Calculated properties

Task: estimate the r2SCAN+rVV10 result for isolated Cd atom on a suspended pristine 1T-HfS2 monolayer (saddle-point geometry for through-sheet diffusion) (remark: the spin state depends on the k-mesh).
Answer: Hirshfeld-partitioned spin magnetization on Cd 0.01 μB and total spin moment of the cell 0.0 μB